crystal & system & functional & remark & formation energy from the H-passivated site (charge +1) [eV] & formation energy from the H-passivated site (charge 0) [eV] & formation energy from the H-passivated site (charge -1) [eV] \\
\hline
Si dangling bond back-bonded to three N atoms near the Si$_{3}$N$_{4}$/GaN(1$\bar{1}$00) interface & 5.0 Å into the amorphous Si3N4 from interface 2, Fermi level at the VBM of GaN, against H2 molecules & r2SCAN meta-GGA & one site in one model; not checked against measurements & -1.45 & 1.43 & 4.41 \\